Simulation summary

| compound | space group | system | theory | remark | result |
|---|---|---|---|---|---|
| aluminum nitride | - | defect pair of a N vacancy and a Sc-on-Al substitution (V$_\text{N}$–Sc$_\text{Al}$), in its lowest form at each charge | DFT-HSE06 | not checked against measurements | relaxation volume (charge +1, Fermi level at the valence band top) 4.5 Å³; relaxation volume (charge +1, Fermi level at the conduction band bottom) 11.5 Å³; slope of the formation energy with tensile biaxial strain in the (001) plane (charge +1, Fermi level at the valence band top) -48 meV/%; slope of the formation energy with tensile strain under uniaxial stress along [100] (charge +1, Fermi level at the valence band top, minimum over orientations) -27 meV/%; slope of the formation energy with tensile strain under uniaxial stress along [100] (charge +1, Fermi level at the valence band top, maximum over orientations) 4 meV/% |
| isolated slab with 6 metal-atom layers built from bulk P21/c HfO$_2$ in the (001) orientation | - | 2×1 cell, bare, doped with 1 Mg for Hf and 1 O vacancy per 53 Å² cell, dopants in the second cation layer | PBEsol on r2SCAN+rVV10 geometries | the same calculation in r2SCAN+rVV10 missed its lab check | segregation energy from the film's middle (negative if favorable) -0.988 eV per Mg |
| amorphous In-Ga-O with In:Ga = 1:2 | - | O atom (bonded to 1 In and 2 Ga; 2.71 Å from the defect) at an O vacancy holding one H (charge +1; as H on metal; the missing O was bonded to 2 Ga; nearest metals Ga at 1.8 Å, Ga at 2.0 Å, Ga at 2.7 Å, In at 3.3 Å and In at 3.6 Å) | DFT-r2SCAN | such values missed their lab check; a learned potential made the glass | quadrupole coupling C_Q of ¹⁷O 5.36 MHz; field-gradient asymmetry η 0.58 |
| initially bare Cu(111), then modified (added O: 13.7 per nm²) | - | recoil ejection of Cu from the surface, kick along the outward normal to the Cu atom, which has 4 Cu-Cu and 2 Cu-O bonds to the surface and lies 0.93 Å below the highest atom, 0.66 nm² cell at 0 K | DFT-r2SCAN | - | mean length of its Cu-Cu bonds to the surface (before the kick) 2.68 Å; mean length of its Cu-O bonds to the surface (before the kick) 1.83 Å; Bader charge of the kicked Cu (before the kick) 0.59 e; mean Bader charge of the Cu bonded to it (before the kick) 0.63 e; mean Bader charge of the O bonded to it (before the kick) -1.06 e |
| diamond (carbon) | - | Mg-vacancy complex (V$_\text{C}$–Mg$_\text{C}$), charge -3, spin 1/2, about Ci symmetry, nucleus: Mg with 6 C at 2.05 to 2.07 Å, part of the defect, 2.06 Å from the atom with the most spin | r2SCAN on HSE06 geometries | - | quadrupole coupling eQVzz/h of ²⁵Mg -10.6 MHz; net spin on the atom (in its Voronoi cell) 0.028 electrons |
| a parallel bilayer of Bi2SeTe2 in AbCaB CaBcA stacking | - | sites lettered from the bottom, anions in capitals | rev-vdW-DF2 | not checked against measurements | valence band maximum relative to the vacuum above -5.307 eV; conduction band minimum relative to the vacuum above -4.780 eV |
| V_O defect in the vicinity of the interface between Al$_2$O$_3$ and the In-terminated (001) surface of InP | - | 0.1 Å into the amorphous Al2O3 from interface 1, the upper cation-terminated (001) face of InP against Al2O3, total charge 0, reaction: the O vacancy + H2 → 2 H on its cations | r2SCAN+rVV10 | one path at one site in one model; not checked against measurements | forward barrier 0.91 eV |
| cubic iridium | Fm$\bar{3}$m, cubic | gallium atoms randomly occupying iridium lattice sites, 12.0 per 100 lattice sites | LDA on PBEsol geometries | - | density of states at the Fermi level 0.86 states/(eV atom) |
| a-InGaZnO$_4$ model prepared by cooling at 3 K/ps | - | Ga atom (bonded to 5 O; 2.48 Å from the defect) at interstitial H (charge +1; as a hydroxyl; nearest metals Ga at 2.5 Å, In at 2.7 Å, Ga at 2.9 Å, In at 3.1 Å and Zn at 3.1 Å) | LAK on r2SCAN geometries | such values missed their lab check; a learned potential made the glass | quadrupole coupling C_Q of ⁷¹Ga 11.3 MHz |
| an N dangling bond (backed by two Si and one Ga) with added H near the interface of Si3N4 on the polar faces of Al0.25Ga0.75N | - | 1.1 Å into the amorphous Si3N4 from interface 1, the metal face, (0001), of Al0.25Ga0.75N against Si3N4 | DFT-HSE06 | one site in one model; this method missed its lab check | isotropic N-14 hyperfine coupling of the atom with the most spin (charge state +1) 28.3 MHz |
| interstitial H in amorphous In2O3 (in cells of 150 atoms) | - | 150-atom sample no. 3 | HISS + transition-state theory with r2SCAN prefactors | a learned potential made the glass; the activation energy is too high, to judge by measurements on In-Ga-Zn oxides | activation energy of the defect's diffusivity (charge +1, 100 to 400 °C) 1.16 eV; log10 of the diffusivity's Arrhenius prefactor in cm²/s (charge +1, 100 to 400 °C) -2.8 |
| SiHCl$_3$* → SiHCl$_2$* + Cl* on F-precovered, Si-terminated TaSi$_2$(10$\bar{1}$2) (15.7 F/nm²) | - | 1.53 nm² cell | harmonic transition-state theory on r2SCAN+rVV10//rev-vdW-DF2 | the same calculation in rev-vdW-DF2 missed its lab check on clean surfaces' barriers; the surface itself rearranges; the layer rearranges into a lower form than its reference; the layer has a lower arrangement that the search missed; counts from the reactant's rearranged layer; the top may be too high, as its layer is in a higher form than the reactant's; the search may have missed a lower arrangement of the layer; may include a further rebuilding of the surface; further bonds break past the saddle | log10 of the forward rate constant in s⁻¹ (200 °C) -20.7; log10 of the forward rate constant in s⁻¹ (300 °C) -14.9; log10 of the forward rate constant in s⁻¹ (400 °C) -10.9 |
| TiAlN2 | I41/amd | S migration by the interstitial mechanism, at rest S takes a site of N and pushes that atom out, in the fastest direction, within the (001) plane, under 1 bar each of H2S and H2, as if the solution stayed dilute and no compound formed | PBEsol + harmonic transition-state theory on rescaled r2SCAN geometries and vibrations | not checked against measurements; the small cell strains the interstitial, raising its energy; the small cell strains the saddle, raising its energy; one saddle of the network is mostly a move of host atoms, with an assumed prefactor; a lower path may have been missed | log10 of the permeability in atoms/(m s) (100 °C) -108.4; log10 of the permeability in atoms/(m s) (400 °C) -51.4; log10 of the permeability in atoms/(m s) (800 °C) -24.8 |
| gas-phase ion-pair formation e⁻ + SePh2 → SePh⁻ + Ph⁺ + e⁻ | - | - | ωB97M-V//ωB97X-D3(BJ) | not checked against measurements | thermochemical threshold energy at 0 K 8.95 eV |
| tetragonal hafnium silicate | I4$_1$/amd, tetragonal | defect pair of an Y-on-Hf substitution and a F-on-O substitution (Y$_\text{Hf}$–F$_\text{O}$), charge 0, Cs symmetry | PBEsol at r2SCAN's lattice | - | bond length F-Si (at the defect) 1.664 Å |
| reaction Rh(acac)(cod)* → Rh(acac)* + cod* on Rh(111) precovered with 1.3 acac per nm² | - | 1.57 nm² cell, acac: acetylacetonate, cod: 1,5-cyclooctadiene | rev-vdW-DF2 | - | Rh-C distance in the transition state (breaking bond) 3.07 Å; magnitude of the transition state's imaginary frequency (rigid slab) 87 cm-1; net Bader charge on the adsorbate in the transition state -0.31 e; zero-point correction to the forward barrier -0.06 eV |